formula & space group & case & theory & remark & result & measured \\
\hline
hcp Hf & - & (10$\bar{1}$0)-plane biaxial strain: +0.75% & PBEsol & - & cell parameter along the c axis 5.027 Å; crystallographic density D$_x$ 13.63 g/cm³; mean nearest-neighbour (NN) spacing 3.105 Å; shortest Hf–X distance (X in the first shell) 3.105 Å; maximum first-shell bond length around hafnium 3.180 Å; out-of-plane strain normal to (10$\bar{1}$0) -0.522 % & unstrained Hf (hcp (A3 type), P63/mmc): density 13.3 g/cm³ (293 K, X-ray density); unstrained Hf (hcp, P63/mmc): a = 3.2, c = 5.07 Å (298 K) \\
Cd2BiCl & R3m & - & PBE & doubtful & cell parameter along the c axis 21.24 Å & - \\
orthorhombic As1 Br1 Sn2 & Pmn2$_1$ & - & rev-vdW-DF2 & doubtful & cell parameter along the c axis 4.869 Å & - \\
FeCoAl2As2 & R-3m & +2% biaxial strain in the (11-20) plane & PBE & - & cell parameter along the c axis 21.53 Å; crystallographic density D$_x$ 5.752 g/cm³; mean nearest-neighbour (NN) spacing 2.435 Å; shortest Co–X distance (X in the first shell) 2.414 Å; maximum first-shell bond length around cobalt 2.438 Å; out-of-plane strain normal to (11$\bar{2}$0) -2.054 % & - \\
hexagonal As1 B2 N1 & P$\bar{6}$m2 & - & rev-vdW-DF2 & doubtful & cell parameter along the c axis 6.694 Å & - \\
tetragonal Al1 As2 Ga2 P1 & I$\bar{4}$m2 & +0.75% [100] uniaxial strain & PBEsol & - & cell parameter along the c axis 16.73 Å; crystallographic density D$_x$ 4.378 g/cm³; mean nearest-neighbour (NN) spacing 2.413 Å; shortest P–X distance (X in the first shell) 2.381 Å; maximum first-shell bond length around phosphorus 2.387 Å; average transverse strain -0.177 % & - \\
tetragonal N8 Si5 Zr1 & I$\bar{4}$ & -0.8% [100] uniaxial strain & PBE & - & cell parameter along the c axis 6.637 Å; crystallographic density D$_x$ 3.806 g/cm³; mean nearest-neighbour (NN) spacing 1.767 Å; shortest N–X distance (X in the first shell) 1.712 Å; maximum first-shell bond length around nitrogen 1.829 Å; average transverse strain 0.343 % & - \\
tetragonal Mg1 O4 Zn3 & I$\bar{4}$2m & (100)-plane biaxial strain: +0.75% & PBE & - & cell parameter along the c axis 9.309 Å; crystallographic density D$_x$ 4.771 g/cm³; mean nearest-neighbour (NN) spacing 1.995 Å; shortest O–X distance (X in the first shell) 1.986 Å; maximum first-shell bond length around oxygen 2.010 Å; out-of-plane strain normal to (100) -1.121 % & - \\
delta-TiCu & P4/mmm & +2.4% [100] uniaxial strain & PBEsol & - & cell parameter along the c axis 3.800 Å; crystallographic density D$_x$ 6.761 g/cm³; mean nearest-neighbour (NN) spacing 2.617 Å; shortest Ti–X distance (X in the first shell) 2.617 Å; maximum first-shell bond length around titanium 2.752 Å; average transverse strain -1.156 % & unstrained TiCu (amorphous): density 6.25 g/cm³; unstrained TiCu (δ, L1_0, P4/mmm): a = 3.14, c = 2.856 Å \\
rhombohedral Ge3 N8 Si3 & R3 & (10$\bar{1}$0)-plane biaxial strain: -0.8% & PBEsol & - & cell parameter along the c axis 5.712 Å; crystallographic density D$_x$ 4.755 g/cm³; mean nearest-neighbour (NN) spacing 1.761 Å; shortest Si–X distance (X in the first shell) 1.728 Å; maximum first-shell bond length around silicon 1.786 Å; out-of-plane strain normal to (10$\bar{1}$0) 0.574 % & - \\
rhombohedral Hf3 N5 Nb2 & R$\bar{3}$m & +0.5% [1$\bar{1}$00] uniaxial strain & r2SCAN & - & cell parameter along the c axis 38.79 Å; crystallographic density D$_x$ 11.72 g/cm³; mean nearest-neighbour (NN) spacing 2.229 Å; shortest Nb–X distance (X in the first shell) 2.231 Å; maximum first-shell bond length around niobium 2.239 Å; average transverse strain -0.145 % & - \\
w-BN & - & (10$\bar{1}$0)-plane biaxial strain: +1% & PBEsol & - & cell parameter along the c axis 4.247 Å; crystallographic density D$_x$ 3.440 g/cm³; mean nearest-neighbour (NN) spacing 1.561 Å; shortest N–X distance (X in the first shell) 1.561 Å; maximum first-shell bond length around nitrogen 1.591 Å; out-of-plane strain normal to (10$\bar{1}$0) -0.207 % & unstrained BN (wurtzite, P63mc): a = 2.555, c = 4.21 Å (298 K), density 3.487 g/cm³ \\
rhombohedral Al4 As3 Sb1 & R3m & (10$\bar{1}$0)-plane biaxial strain: +2.4% & PBEsol & - & cell parameter along the c axis 41.16 Å; crystallographic density D$_x$ 3.747 g/cm³; mean nearest-neighbour (NN) spacing 2.510 Å; shortest Sb–X distance (X in the first shell) 2.597 Å; maximum first-shell bond length around antimony 2.697 Å; out-of-plane strain normal to (10$\bar{1}$0) -1.537 % & - \\
ScInAl2O6 & R3 & -2% biaxial strain in the (11-20) plane & PBEsol & - & cell parameter along the c axis 13.00 Å; crystallographic density D$_x$ 5.293 g/cm³; mean nearest-neighbour (NN) spacing 1.907 Å; shortest Sc–X distance (X in the first shell) 2.033 Å; maximum first-shell bond length around scandium 2.211 Å; out-of-plane strain normal to (11$\bar{2}$0) 1.407 % & - \\
tetragonal O4 Sc1 Ta1 & P$\bar{4}$m2 & - & PBEsol & doubtful & cell parameter along the c axis 5.148 Å; Sc-site bond length averaged over the 4 nearest neighbours 2.052 Å & - \\
tetragonal La1 Mn1 Ru1 Si2 & I$\bar{4}$m2 & -1.5% [100] uniaxial strain & PBEsol & - & cell parameter along the c axis 10.42 Å; crystallographic density D$_x$ 6.853 g/cm³; mean nearest-neighbour (NN) spacing 2.537 Å; shortest Si–X distance (X in the first shell) 2.383 Å; maximum first-shell bond length around silicon 2.646 Å; average transverse strain 0.503 % & - \\